| crystal | case | method | remark | ⟨ICOHP⟩ of intact O–Ti back bonds, before modification, surface O sites taking up 2 added H [eV] | post-modification mean ICOHP of surviving back bonds to Ti at surface O bonded to 2 added H [eV] |
|---|---|---|---|---|---|
| initially bare anatase TiO2(001) surface at an adsorbed HF coverage of 10.9 nm⁻² | A = 1.28 nm² per surface cell | r2SCAN+rVV10 | a rebuilt layer, which a real surface needn't reach; from a provisional projection; the starting surface has a lower form | -5.30 | -4.35 |